First-principles data

Calculations on orthorhombic Al3P2As [No. 21] with r2SCAN meta-GGA yield an effective mass of electrons of 0.31 m_0. Calculations on half-Heusler HfPtPb [F-43m] with OFR2 yield an effective mass of electrons of 0.74 m_0. Calculations on monoclinic HfIn4O8 [No. 12] with HSE06 hybrid DFT yield an effective mass of electrons of 0.31 m_0. Calculations on In2Al2Sb3As [P-4m2] with GGA-PBEsol yield an effective mass of electrons of 0.03 m_0. Calculations on monoclinic KBO2 [No. 12] with GGA-PBEsol yield an effective mass of electrons of 0.54 m_0. Calculations on monoclinic HgCdSTe [No. 8] with r2SCAN meta-GGA (remark: doubtful: the gap is so narrow that the bands may be inverted) yield an effective mass of electrons of 0.04 m_0. With GGA-PBEsol, we obtain for Ac3LuO6 [Cm] an effective mass of electrons of 0.34 m_0. With DFT-LDA, we obtain for orthorhombic Y2Se2Te [No. 71] an effective mass of electrons of 0.33 m_0. Calculations on As2S2Te [R3m] with r²SCAN+SOC yield an effective mass of electrons of 0.45 m_0. With TASK, we obtain for tetragonal In4ScN5 [No. 87] an effective mass of electrons of 0.17 m_0. With MVS, we obtain for Tl2HfCl2Br4 [C2/m] an effective mass of electrons of 1.44 m_0. Calculations on rhombohedral SnSrSc2O6 [No. 146] with GGA-PBEsol yield an effective mass of electrons of 0.52 m_0. Calculations on tetragonal LiBrF4 [No. 82] with DFT-LDA yield an effective mass of electrons of 2.30 m_0. With DFT-LDA, we obtain for rhombohedral TiLi2Cl6 [No. 148] (remark: doubtful) an effective mass of electrons of 3.13 m_0. Calculations on Mg4ZnSe5 [R-3m] with TASK yield an effective mass of electrons of 0.37 m_0. With GGA-PBEsol, we obtain for trigonal Zn2KRbSb2 [No. 164] an effective mass of electrons of 0.05 m_0. With PBEsol+D3(BJ), we obtain for monoclinic BiSbSe2Te [No. 11] (remark: doubtful: the gap is so narrow that the bands may be inverted) an effective mass of electrons of 0.09 m_0. Calculations on orthorhombic Ga3In3SbAs5 [No. 25] with HISS+SOC yield an effective mass of electrons of 0.05 m_0. Calculations on ScInN2 [P4/nmm] with DFT-LDA (remark: doubtful: the gap is so narrow that the bands may be inverted) yield an effective mass of electrons of 0.28 m_0. With r2SCAN meta-GGA, we obtain for trigonal InNaS2 [No. 156] an effective mass of electrons of 0.22 m_0. Calculations on In2MnMgF6 [Fm-3m] with GGA-PBEsol yield an effective mass of electrons of 0.40 m_0. Calculations on orthorhombic In2Mg2I3BrCl2 [No. 69] with r2SCAN meta-GGA yield an effective mass of electrons of 0.29 m_0. Calculations on tetragonal Rb3CsTe2 [No. 115] with HSEsol yield an effective mass of electrons of 0.31 m_0. Calculations on tetragonal In2LiAgSe4 [No. 82] with GGA-PBEsol yield an effective mass of electrons of 0.11 m_0.